bare AlN(10-10), surface N atom (bonded to 3 Al, and to Si of the adsorbate; level with the adsorbate-free surface's top heavy atom) beside reacted SiH4 (split into SiH3 (on N) and H (on Al)), coverage 1.08 per nm² | r²SCAN+rVV10 (remark: other products may be lower) | d_min(N–Al) 1.91 Å | distance from N to its farthest bonded Al neighbor 1.96 Å | N–Si bond length to the adsorbate 1.72 Å
reaction AlH3* + CoCl2* → AlH3Cl* + CoCl* on the Al/Co-terminated CoAl(110) surface | harmonic transition-state theory on RPBE//rev-vdW-DF2 (remark: the program warned about an electronic state; only an estimate, as no saddle converged) | log10(kf/s⁻¹) at 200 °C, per site at unit coverages 13.0 | log10(kf/s⁻¹) at 300 °C, per site at unit coverages 13.1 | log10(kf/s⁻¹) at 400 °C, per site at unit coverages 13.1 | log10 kb (s⁻¹ per site, unit coverages) at 300 °C 6.1
silicon (Si) (Fd-3m), sheared along [1-10] on (110), cell otherwise free to relax | r2SCAN | linear-elastic shear modulus 54 GPa
surface decomposition of SiCl2OCH(CH3)2* to SiClOCH(CH3)2* + Cl* on the Si termination of TiSi2(111) in the C54 phase | harmonic transition-state theory on r²SCAN+rVV10//rev-vdW-DF2 (remark: the same calculation in rev-vdW-DF2 missed its lab check on barriers) | log10 of the forward rate constant in s⁻¹ at 200 °C 8.1 | log10 of the forward rate constant in s⁻¹ at 300 °C 8.9 | log10 of the forward rate constant in s⁻¹ at 400 °C 9.5 | log10 kb (s⁻¹ per site, unit coverages) at 300 °C 11.2
gas-phase electron-impact dissociative ionization e + Zr(O)H2 → ZrH2⁺ + O + 2e | r²SCAN-D4//ωB97X-D3(BJ) (remark: not checked against measurements) | reaction threshold energy from thermochemistry at 0 K 15.01 eV
methylated amorphous SiO2 (a model of SiOCH), with 2.8 Si-CH3 and 1.4 OH per nm², MoCl5 adsorbed, 1.45 nm² cell, gas at 10 Pa | transition-state theory on r²SCAN+rVV10 (remark: not checked against measurements; one patch of a glass that a learned potential made; the slab may have a lower form) | log10(θ) at adsorption-desorption equilibrium for the intact molecule, 250 °C, reactions ignored -6.7
Al(CH3CH(CH2)CH3) adsorbed on Al-terminated RuAl(100) | rev-vdW-DF2 (remark: this method missed its lab check) | formation energy w.r.t. Al(s) + CH4(g) + H2(g) 2.86 eV
vacancy-compensated Sr-doped Pca2₁ HfO2 (Sr on 6.25% of cation sites, vacancies on 3.12% of O sites) with the dopants filling adjacent cation planes normal to b in turn, Hf30Sr2O62 cell at zero stress, coherent polarization reversal in which polar layers become spacers and vice versa | LDA (remark: not checked against measurements) | activation barrier for ferroelectric switching 88.2 meV per formula unit | energy of the polarization-reversed state with respect to the starting state, for a fixed dopant arrangement 48.1 meV per formula unit | Psp (half the switching charge along c) 46.7 μC/cm2
the reaction Al(CH3CH(CH3)O)(CH3)2* → Al(CH3)2* + CH3CH(CH3)O* on Al-terminated γ-TiAl(110) | rev-vdW-DF2 | d(Al–O) at the transition state for the bond being cleaved 3.20 Å | transition-state imaginary-mode wavenumber with immobile slab atoms, sign dropped 100 1/cm | Bader charge on the adsorbate in the transition state (net) -1.50 e | ZPE(TS) − ZPE(reactant state) -0.04 eV
the reaction CH3CH2CH2* → CH3CH2CH* + H* on Ni/Si-terminated NiSi(010) (axes b < a < c) | r²SCAN+rVV10//rev-vdW-DF2 (remark: not checked against measurements) | surface reaction energy ΔE, each adsorbate in its own cell -0.17 eV
O atom loss from gaseous OsOF2 to form OsF2 | r²SCAN-D4//ωB97X-D3(BJ) (remark: not checked against measurements) | bond dissociation energy (BDE) at 0 K 5.88 eV
Sc:ZrO2 in the antipolar Pbca phase, 6.25 cation% Sc, with compensating V_O on 1.56% of O sites, εxx = εyy = -1% referred to the polar phase's (111) plane, this phase's own lowest-energy orientation, one SQS realization, Zr30Sc2O63 | PBEsol (remark: not checked against measurements) | energy relative to the polar orthorhombic Pca2_1 film -10.2 meV per formula unit
free-standing ZrO2 slab (parent phase: monoclinic P21/c, orientation: (-101), cation layers: 10), nothing adsorbed on either face | r²SCAN+rVV10 (remark: the same calculation in HSE06 missed its lab check; the k-mesh can miss a band edge) | bulk-referenced ionization potential (average of the two surfaces) 6.56 eV
electron-attachment-induced fragmentation of vapor-phase InF2I into InFI⁻ and neutral F | ωB97M-V//ωB97X-D3(BJ) (remark: not checked against measurements) | reaction threshold energy from thermochemistry at 0 K 1.18 eV
AlMe2Cl adsorbed on bare bixbyite Y2O3(111), associative (non-dissociative) adsorption at 0.52 nm⁻² | r²SCAN+rVV10 (remark: partly dissociated, with a bond stretched by over 18%) | sum of the net atomic Bader charges over the adsorbate -0.01 e | adsorption-induced vacuum level shift 0.31 eV
hydrogen-passivated silicon (110) surface outside the reaction site, reaction Si2H6(g) → SiH3* + SiH3* (dissociative adsorption; SiH3 goes to the Ge atom and SiH3 to the Si atom) at two bonded surface atoms (bare Si and bare Ge), surface cell area 1.25 nm² | HSE06-D3(BJ)//r²SCAN+rVV10 (remark: r2SCAN+rVV10 missed its lab check on barriers) | ΔE‡ (from the adsorbed state) 0.52 eV | energy of the transition state above the separated reactants -0.10 eV | Ea,rev 2.38 eV | overall activation energy, largest rise from any state to a later one 0.52 eV
Mo(PF3)4(ads) → Mo(PF3)3(ads) + PF3(ads) on Mo(110) | optB88-vdW//rev-vdW-DF2 (remark: the same calculation in rev-vdW-DF2 missed its lab check; an earlier saddle may be higher) | activation energy from the adsorbed reactant 0.33 eV
NEt3 adsorbed on 4H-SiC(0001), with one OH on each top Si atom, coverage 1.02 per nm², intact | r²SCAN+rVV10 (remark: an idealized termination) | min. d(H···N), H-bond with surface O-H as the donor 1.86 Å | largest change in d(C–H) from the free to the adsorbed molecule -0.015 Å | largest change in d(C–N) from the free to the adsorbed molecule 0.011 Å
pentatungsten trisilicide (W5Si3) (I4/mcm), off-center substitutional N at the Si site, Si (4a) site | RPBE (remark: not checked against measurements) | ΔEf relative to the most stable N site (W-rich limit set by E_f = 0 for a native defect) 0.00 eV | ΔEf relative to the most stable N site (Si-rich limit set by E_f = 0 for a native defect) 0.89 eV | ΔEf relative to the most stable N site (midpoint chemical potentials) 0.19 eV
[Cu(C2H7NO)(H2O)2]⁺ dissolved in water, T-shaped, singlet, ligand bound by 1 amine N, protonated at alcohol O; ligand, in any protonation state: ethanolamine | B3LYP-D4/C-PCM with no outer waters | distance from the Cu center to the coordinated amine nitrogen 1.953 Å | shortest Cu–O(water) distance 1.963 Å | longest Cu–O(H2O) bond 2.408 Å
aqueous reaction H3PO4 + H4O7Si4 (SMILES O[Si]12O[SiH]3O[SiH](O[SiH](O3)O1)O2) → H2O + H5O10PSi4 (SMILES O=P(O)(O)O[Si]12O[SiH]3O[SiH](O[SiH](O3)O1)O2), 1 molar in pure water, molecules treated as undissociated, explicit solvent omitted | DLPNO-CCSD(T)/CBS//B3LYP-D4 plus ωB97M-V/SMD solvation (remark: checked against only a few measurements) | reaction free energy at 25 °C 16.4 kJ/mol
N dopant at the O site of amorphous In-Zn-O with cation ratio In:Zn = 1:3, site: O, original first shell: 3 Zn at 1.95/2.00/2.03 Å + 1 In at 2.05 Å | HSE06 (remark: a learned potential made the glass; not checked against measurements, and a related check on crystals missed; one site in one model) | trap level Et − Ev (+/−) 1.24 eV
dissociation of adsorbed CH2C into adsorbed CHC and H on the Al/Rh-terminated RhAl(110) surface | harmonic transition-state theory on RPBE//rev-vdW-DF2 | log10 of the forward rate constant in s⁻¹ at 200 °C 3.5 | log10 of the forward rate constant in s⁻¹ at 300 °C 5.2 | log10 of the forward rate constant in s⁻¹ at 400 °C 6.5 | log10 kb (s⁻¹ per site, unit coverages) at 300 °C 4.1
O2(a) → 2 O(a) over Ru(0001) predosed with O to 5.9 atoms/nm², 1.02 nm² surface supercell | harmonic transition-state theory on rev-vdW-DF2 (remark: this method missed its lab check on clean surfaces' barriers; no saddle, as the path falls straight to the products) | log10 of the forward rate constant in s⁻¹ at 200 °C 13.0 | log10 of the forward rate constant in s⁻¹ at 300 °C 13.1 | log10 of the forward rate constant in s⁻¹ at 400 °C 13.1 | log10 kb (s⁻¹ per site, unit coverages) at 300 °C -11.1